Computed values

PBEsol run on wurtzite AlN alloyed with Sc at 33.3% of the cation sites, (0001) film, +1% epitaxial strain, one Al32Sc16N48 SQS supercell (remark: not checked against measurements) finished: stiffened longitudinal acoustic velocity along c = 8.31 km s⁻¹
LDA run on wurtzite Al0.67Sc0.33N with La on 12.5% of the cation sites, stress-free, one quasi-random Al26Sc16La6N48 cell finished: stiffened longitudinal acoustic velocity along c = 7.55 km s⁻¹
PBEsol run on wurtzite AlN alloyed with Lu at 8.33% of the cation sites, (0001) film, -2% epitaxial strain, one Al44Lu4N48 SQS supercell (remark: not checked against measurements) finished: stiffened longitudinal acoustic velocity along c = 9.46 km s⁻¹
HSE06 run on wurtzite Al0.75Sc0.25N with Gd on 2.08% of the cation sites, stress-free, one quasi-random Al35Sc12GdN48 cell finished: stiffened longitudinal acoustic velocity along c = 9.10 km s⁻¹
r2SCAN+rVV10 run on wurtzite Al0.67Sc0.33N with La on 16.7% of the cation sites, (0001) film at +1% biaxial strain, one quasi-random Al24Sc16La8N48 cell (remark: not checked against measurements) finished: stiffened longitudinal acoustic velocity along c = 7.32 km s⁻¹
LDA run on wz-GaN alloyed with P at an anion fraction of 4.17%, no applied stress or strain, modeled with a Ga48P2N46 cell (remark: not checked against measurements) finished: stiffened longitudinal acoustic velocity along c = 8.04 km s⁻¹
HSE06 run on wz-Zn0.67Mg0.33O with La and compensating vacancies on 8.33% and 4.17% of the cation lattice sites, respectively, stress-free, Zn26Mg16La4O48 SQS supercell, one configuration (remark: not checked against measurements) finished: stiffened longitudinal acoustic velocity along c = 6.11 km s⁻¹
PBEsol run on wz-GaN:Zn,Ta with 16.7% Zn and 8.33% Ta as percentages of all cation sites, stress-free, Ga36Zn8Ta4N48 SQS supercell, one configuration (remark: not checked against measurements) finished: stiffened longitudinal acoustic velocity along c = 7.10 km s⁻¹
PBEsol run on wurtzite GaN alloyed with B at 4.17% of the cation sites, (0001) film, +2% epitaxial strain, one Ga46B2N48 SQS supercell (remark: not checked against measurements) finished: stiffened longitudinal acoustic velocity along c = 7.84 km s⁻¹
r²SCAN run on wz-GaN:Mg,Ti with 16.7% Mg and 16.7% Ti as percentages of all cation sites, (0001) film, -2% epitaxial strain, one Ga32Mg8Ti8N48 SQS supercell (remark: not checked against measurements) finished: stiffened longitudinal acoustic velocity along c = 8.02 km s⁻¹
LDA run on wz-AlN:Ca,Ti with 16.7% Ca and 16.7% Ti as percentages of all cation sites, (0001) film, +3% epitaxial strain, one Al32Ca8Ti8N48 SQS supercell (remark: not checked against measurements) finished: stiffened longitudinal acoustic velocity along c = 8.11 km s⁻¹
r2SCAN+rVV10 run on wz-AlN:Mg,V with 33.3% Mg and 16.7% V as percentages of all cation sites, stress-free, Al24Mg16V8N48 SQS supercell, one configuration finished: stiffened longitudinal acoustic velocity along c = 8.47 km s⁻¹
r2SCAN+rVV10 run on wz-GaN:Ca,Ta with 4.17% Ca and 2.08% Ta as percentages of all cation sites, stress-free, Ga45Ca2TaN48 SQS supercell, one configuration (remark: not checked against measurements) finished: stiffened longitudinal acoustic velocity along c = 7.74 km s⁻¹
r2SCAN+rVV10 run on wurtzite ZnO with Mg on 33.3% of the cation sites, (0001) film at +1% biaxial strain, one quasi-random Zn32Mg16O48 cell (remark: not checked against measurements) finished: stiffened longitudinal acoustic velocity along c = 6.62 km s⁻¹
HSE06 run on w-Al0.75Sc0.25N with Mg at 6.25% of the metal sites and charge-balancing vacancies at 2.08% of the N sites, stress-free, Al33Sc12Mg3N47 SQS supercell, one configuration finished: stiffened longitudinal acoustic velocity along c = 9.08 km s⁻¹
PBEsol run on wz-GaN:Ca,Zr with 4.17% Ca and 4.17% Zr as percentages of all cation sites, stress-free, Ga44Ca2Zr2N48 SQS supercell, one configuration (remark: not checked against measurements) finished: stiffened longitudinal acoustic velocity along c = 7.49 km s⁻¹
LDA run on wurtzite Al0.67Sc0.33N with In on 4.17% of the cation sites, stress-free, one quasi-random Al30Sc16In2N48 cell finished: stiffened longitudinal acoustic velocity along c = 8.24 km s⁻¹
LDA run on wurtzite GaN with Gd on 33.3% of the cation sites, (0001) film at +1% biaxial strain, one quasi-random Ga32Gd16N48 cell (remark: not checked against measurements) finished: stiffened longitudinal acoustic velocity along c = 5.82 km s⁻¹
LDA run on wurtzite Al0.67Sc0.33N alloyed with B at 12.5% of the cation sites, stress-free, Al26Sc16B6N48 SQS supercell, one configuration finished: stiffened longitudinal acoustic velocity along c = 7.83 km s⁻¹
r2SCAN+rVV10 run on wz-GaN:Zn,Hf with 16.7% Zn and 16.7% Hf as percentages of all cation sites, (0001) film, -2% epitaxial strain, one Ga32Zn8Hf8N48 SQS supercell (remark: not checked against measurements) finished: stiffened longitudinal acoustic velocity along c = 6.81 km s⁻¹
HSE06 run on wurtzite Al0.67Sc0.33N with Lu on 12.5% of the cation sites, stress-free, one quasi-random Al26Sc16Lu6N48 cell finished: stiffened longitudinal acoustic velocity along c = 7.31 km s⁻¹
r²SCAN run on wz-ZnO:Li,In with 4.17% Li and 4.17% In as percentages of all cation sites, stress-free, Zn44Li2In2O48 SQS supercell, one configuration (remark: not checked against measurements) finished: stiffened longitudinal acoustic velocity along c = 6.28 km s⁻¹
HSE06 run on w-GaN with Ca at 12.5% of the metal sites and charge-balancing vacancies at 4.17% of the N sites, stress-free, Ga42Ca6N46 SQS supercell, one configuration (remark: not checked against measurements) finished: stiffened longitudinal acoustic velocity along c = 7.23 km s⁻¹
r²SCAN run on wz-Al0.75Sc0.25N:Ca,Zr with 8.33% Ca and 8.33% Zr as percentages of all cation sites, stress-free, Al28Sc12Zr4Ca4N48 SQS supercell, one configuration finished: stiffened longitudinal acoustic velocity along c = 8.26 km s⁻¹
r2SCAN+rVV10 run on wurtzite GaN with a Sc cation site fraction of 25% and every dopant column along c fully occupied, no applied stress or strain, modeled with a Ga36Sc12N48 cell (remark: not checked against measurements) finished: stiffened longitudinal acoustic velocity along c = 7.52 km s⁻¹
r2SCAN+rVV10 run on wurtzite AlN alloyed with Y at 33.3% of the cation sites, stress-free, Al32Y16N48 SQS supercell, one configuration finished: stiffened longitudinal acoustic velocity along c = 8.03 km s⁻¹
PBEsol run on w-Al0.67Sc0.33N with Be at 6.25% of the metal sites and charge-balancing vacancies at 2.08% of the N sites, stress-free, Al29Sc16Be3N47 SQS supercell, one configuration finished: stiffened longitudinal acoustic velocity along c = 8.41 km s⁻¹
r²SCAN run on wurtzite ZnO alloyed with Ca at 16.7% of the cation sites, stress-free, Zn40Ca8O48 SQS supercell, one configuration (remark: not checked against measurements) finished: stiffened longitudinal acoustic velocity along c = 6.03 km s⁻¹
r²SCAN run on wurtzite Al0.83Sc0.17N alloyed with In at 8.33% of the cation sites, stress-free, Al36Sc8In4N48 SQS supercell, one configuration finished: stiffened longitudinal acoustic velocity along c = 9.19 km s⁻¹
LDA run on w-AlN, (0001)-oriented film, +3% biaxial strain (remark: not checked against measurements) finished: stiffened longitudinal acoustic velocity along c = 10.21 km s⁻¹
r2SCAN+rVV10 run on wurtzite AlN alloyed with Sc at 41.7% of the cation sites, stress-free, Al28Sc20N48 SQS supercell, one configuration finished: stiffened longitudinal acoustic velocity along c = 8.29 km s⁻¹
r2SCAN+rVV10 run on wz-AlN:Ca,Ti with 8.33% Ca and 8.33% Ti as percentages of all cation sites, stress-free, Al40Ca4Ti4N48 SQS supercell, one configuration finished: stiffened longitudinal acoustic velocity along c = 9.92 km s⁻¹